Computed values

Crystal	Symmetry	System	Method	Remark	Result
(11-1)-oriented Fe<sub>2</sub>K<sub>4</sub>Cs<sub>2</sub>O<sub>5</sub> surface	C2/m, #12	Cs termination above K, from the bulk band edges	hybrid DFT (HSE06)	-	electron affinity -0.72 eV
beta-Mg<sub>2</sub>P<sub>2</sub>O<sub>7</sub>	-	N<sub>O</sub> defect, Wyck. 2c, x/a = 0, y/b = 0, z/c = 0.5	r2SCAN with HSE06 band edges	further charges may be stable	unpaired electrons (charge 0) 1; unpaired electrons (charge -1) 0.00
Fe3GeTe2	P63/mmc	-	r2SCAN+rVV10	-	calculated band gap 0.00 eV
MgAl2Te4	I-4	(100) surface, ending in Te over half a plane of Te and MgAl2, from the bulk band edges	hybrid DFT (HSE06)	-	electron affinity 3.76 eV
(11-20)-oriented AlI<sub>3</sub>O<sub>9</sub> surface	P6<sub>3</sub>, #173	O termination above IO, half a layer of O, O, 2 I, half a layer of O, O, O and O	DFT (r2SCAN)	-	filled surface states above valence top 0.77 eV; tensile surface stress averaged over directions 0.1 N/m
rutile TiO2	P42/mnm	vacancy of O next to a vacancy of Ti	DFT (r2SCAN)	sensitive to the host's soft mode	lowest energy found relative to the nearest pair (charge -2, 3.49 Å apart) 1.25 eV; lowest energy found relative to the nearest pair (charge -2, 3.56 Å apart) 1.08 eV; lowest energy found relative to the nearest pair (charge -2, 4.08 Å apart) 1.23 eV; lowest energy found relative to the nearest pair (charge -2, 4.52 Å apart) 0.83 eV; lowest energy found relative to the nearest pair (charge -2, 4.57 Å apart) 1.06 eV
Sc<sub>2</sub>SrS<sub>4</sub>	Pnma, #62	-	r2SCAN with HSE06 band edges	-	p type limit above valence band -0.26 eV; n type limit below conduction band -0.46 eV
Na2MgSi5O12	P2/c	O vacancy, site 4g at 0.32 0.02 0.62, in the growth that favours it most	r2SCAN with HSE06 band edges	-	formation energy with Fermi level in mid gap 1.27 eV
CoGe	Pnma	(001) surface, ending in Ge over Co	DFT (r2SCAN)	-	outer atoms move out from slab middle (Ge) -0.10 Å
(110)-oriented Ni<sub>4</sub>Co<sub>5</sub> surface	I4/mmm, #139	CoNi<sub>2</sub> termination above 3 Co	DFT (r2SCAN)	-	moment within spheres of topmost atoms (Ni) 0.84 μB; moment within spheres of topmost atoms (Co) 2.09 μB
ThCr2Si2-type HoIr2Si2(101) surface	-	outermost layer a half layer of Ho, subsurface Ir	DFT (r2SCAN)	-	tensile surface stress averaged over directions 0.1 N/m
Ca<sub>6</sub>K<sub>2</sub>Si<sub>4</sub>O<sub>15</sub>	P2/c, #13	O<sub>i</sub> defect	r2SCAN with HSE06 band edges	-	unpaired electrons (charge +2) 0.00; unpaired electrons (charge +1) 1; unpaired electrons (charge 0) 0.00; unpaired electrons (charge -2) 0.00